According to HSE06-D3(BJ)//r2SCAN+rVV10, the etch step COF2(g) → COF (on 1 Si) + F (on 1 Si) (COF2 breaking its C-F bond) on adsorbate-free Si(111) 2×2 reconstruction with adatoms and rest atoms (cell area 1.54 nm²) (remark: not checked against measurements; a barrierless path may exist; a higher saddle may lie on the way; other bonds change too; the path starts from an adduct; the saddle covers only a later part of the step; the saddle covers only part of the step) has a reverse barrier of 3.04 eV.
According to r2SCAN+rVV10, the reaction O-H* + SiMe3(NMe2) → O-SiMe3* + HNMe2 (first ligand exchange) on hydroxylated rutile SnO<sub>2</sub>(110) (4.7 terminal OH nm⁻², 4.7 bridging OH nm⁻²) (surface supercell of 1.29 nm²) (remark: this method missed its lab check on barriers; a barrierless path may exist; a higher saddle may lie on the way; a lower path may exist; sensitive to the slab's thickness; the saddle covers only a later part of the step; the saddle covers only part of the step) has a backward barrier from the adsorbed products of 0.80 eV.
According to HSE, a near-interface dangling-bond defect on a Si atom bonded to three O atoms, in SiO<sub>2</sub> on the polar (0001)/(000-1) surfaces of 4H-SiC (4.6 Å into the amorphous SiO2 from interface 1, the Si face, (0001), of 4H-SiC against SiO2, total charge +1, reaction: Si-H → bare Si + H on a nearby anion) (remark: one path at one site in one model; the products have a lower arrangement; this method missed its lab check) has a reverse barrier of 0.65 eV.
According to rev-vdW-DF2//r2SCAN+rVV10, the reaction AsH3(g) + Cl* → AsH2* + HCl(g) (exchange with a surface group; the two bonds swap partners) at a surface Ge atom on Ge(001)-(2×1)-Cl surface (surface supercell of 2.56 nm²) (remark: not checked against measurements; a higher saddle may lie on the way; the saddle covers only a later part of the step; the saddle covers only part of the step) has a backward barrier from the adsorbed products of 0.62 eV.